DFT results

We ran PET-OMAD-S (machine-learned potential) on BaSc4Ga5 (space group P4/mmm) and found that its volume is 20.3 Å³/atom.